Computed values

HSE06 + spin-orbit coupling gives hexagonal calcium hydride an a-axis electrical conductivity per relaxation time σ/τ of the undoped material at 900 K of 0.0010 ×10¹⁸ per Ω m s and a c-axis electrical conductivity per relaxation time σ/τ of the undoped material at 900 K of 0.00040 ×10¹⁸ per Ω m s. PBEsol+U gives MgNb₃O₈ (space group Cm, no. 8) an optical permittivity ε_opt of 5.15, an ionic permittivity of 23.8, a refractive index of 2.27, a double refraction of 0.080, a below-bandgap Fresnel reflectance of 0.151 and an electronic polarizability of 22.3 Å³ per formula unit. DFT (r2SCAN) gives PrVO₄ (praseodymium orthovanadate) (space group I4₁/amd, no. 141) a volume per atom of 15 Å^3/atom. DFT (r2SCAN) gives Ho2NiAs2 (space group P63/mmc) a median phonon energy weighted by contribution to the resistivity at 77 K of 7.5 meV. r²SCAN+rVV10 gives CaSb4Te7 (space group P-3m1) (remark: without LO-TO splitting) a highest phonon wavenumber at q = 0 (without LO–TO splitting) of 214 1/cm. DFT (r2SCAN) gives TaRh₂ (space group Pnma, no. 62) (at a temperature of 600 K) a phonon frequency below which 50% of the heat is carried of 69 1/cm and a phonon frequency below which 90% of the heat is carried of 164 1/cm. DFT (r2SCAN) gives SrS3 (space group P-421m) a CBM shift per unit temperature at room temperature excluding lattice expansion of -0.47 meV/K, a zero-point renormalization of the conduction band minimum at fixed lattice parameters of -105 meV and an electron–phonon renormalisation of the conduction band minimum at room temperature with fixed lattice parameters of -198 meV. DFT (r2SCAN) gives PdSe (space group P42/m) a nearest-neighbour Pd–Se distance of 2.44 Å. r²SCAN and r²SCAN+rVV10 gives ZnIn₃AsTe₄ (space group P1, no. 1) (remark: signs depend on the cell's orientation) a r53 of -4.46 pm/V, a r31 of -4.29 pm/V, a r62 of 3.76 pm/V, a r21 of 3.60 pm/V, a r63 of -3.14 pm/V and a r41 of -2.97 pm/V. HSE06 + spin-orbit coupling predicts that AgCuCdSiSe4 (space group I-4) has an intrinsic thermopower at 900 K with a scattering rate proportional to the density of states of -730 uV/K. DFT (r2SCAN) predicts that InAlSnF₆ (space group Cm, no. 8) has a powder d_eff of 2.34 pm/V, a maximum SHG coefficient d for parallel pump and harmonic polarizations of 4.48 pm/V and a Miller's rule coefficient Δ of 0.260 pm/V. DFT (r2SCAN) predicts that brownmillerite-type Sr₂In₂O₅ has a rate of change of the top mode's frequency with pressure of 8.0 cm-1/GPa, a Grüneisen parameter of the highest-frequency mode of 1.28, a min. Grüneisen γ (modes ≥ 50 cm-1) of 0.1 and a B of 110 GPa. DFT (r2SCAN) gives K2PtS2 (space group Immm) (at 600 K) a third-order force as a percentage of the second-order force for classical thermal displacements of 29, a 100 × τ_4ph⁻¹/τ_total⁻¹ for heat-carrying modes of 20 and a percentage contribution of tunneling to thermal conductivity of 8. hybrid DFT (HSE06) gives holes in NdN (space group Fm-3m) a 600 K Seebeck coefficient when doped to 1e+18 carriers per cubic centimeter of 532 uV/K, a 600 K Seebeck coefficient when doped to 1e+19 carriers per cubic centimeter of 455 uV/K, a 600 K Seebeck coefficient when doped to 1e+20 carriers per cubic centimeter of 271 uV/K and a 600 K Seebeck coefficient when doped to 1e+21 carriers per cubic centimeter of 134 uV/K. DFT (r2SCAN) predicts that Rb₂CeO₃ (space group C2/m, no. 12) (at a temperature of 300 K) has a median mean free path of heat carriers of 3.0 nm, a median vg of heat-carrying phonons of 1.8 km s⁻¹ and a median lifetime of the phonons responsible for heat conduction of 2.1 ps. r²SCAN+U predicts that Ba₃FeSbO₇ (space group I4mm, no. 107) has a total magnetic moment per atom of 0.0 μ_B/atom.